Calculated properties

NaCl-type lanthanum arsenide(001) slab, film thickness 12.4 Å by PBE => specific surface energy 0.56 J/m2
rubidium hexafluoroantimonate (RbSbF6) in R-3, #148, (11-20) surface plane, film thickness 7.7 Å by LDA (remark: doubtful: it includes the strain energy of another functional's geometry) => specific surface energy 0.19 J/m2
2-MnP4 in P-1, (010) surface, 10.8 Å film by PET-OMat-S (machine-learned potential) => specific surface energy 0.88 J/m2
MgZnSe2 in P3m1, (11-20) surface, 6.1 Å film by PET-OMAD-S (machine-learned potential) => specific surface energy 0.40 J/m2
HfNi2Si2 in I4/mmm, (100) surface, 3.8 Å film by PBEsol (remark: doubtful: it includes the strain energy of another functional's geometry) => specific surface energy 2.44 J/m2
phi-AgIn2 in I4/mcm, (101) surface, 8.9 Å film by PBE => specific surface energy 0.43 J/m2
MgZnO2(11-20) slab in R-3m, #166, film thickness 9.0 Å by MACE-MPA-0 (machine-learned potential) => specific surface energy 1.67 J/m2
CrTaO4 in I41md, (110) surface, 7.0 Å film by PBEsol => specific surface energy 1.35 J/m2
zinc-blende CuCl in F-43m, (110) surface, 16.8 Å film by PBEsol (remark: doubtful: the cells may differ in a second way, such as a distortion that only some of them made, so their differences needn't come from the stated change) => specific surface energy -0.15 J/m2
VTiO4 in Cmmm, (100) surface, 9.8 Å film by PBE => specific surface energy 0.55 J/m2
α-iron(110) slab, film thickness 9.8 Å by PBE (remark: doubtful: it includes the strain energy of another functional's geometry) => specific surface energy 2.69 J/m2; vs experiment: Fe (δ, Im-3m): mean surface energy = 2.22 J/m² (high temperature, printed temperature unit doubtful)
zinc-blende aluminum phosphide(110) slab, film thickness 17.5 Å by PBEsol (remark: doubtful: it includes the strain energy of another functional's geometry) => specific surface energy 1.00 J/m2
CoCu2 in Fm-3m, (311) surface, 8.2 Å film by PBEsol => specific surface energy -0.31 J/m2
TiMoAlC(11-20) slab in P-3m1, #164, film thickness 6.0 Å by r2SCAN (remark: doubtful: it includes the strain energy of another functional's geometry) => specific surface energy 2.68 J/m2
CoCuSi4(11-20) slab in R-3m, #166, film thickness 3.9 Å by BLYP (remark: doubtful: it includes the strain energy of another functional's geometry) => specific surface energy 0.68 J/m2
Ti3WCN(010) slab in Imm2, #44, film thickness 8.6 Å by PET-OMat-S (machine-learned potential) => specific surface energy 1.79 J/m2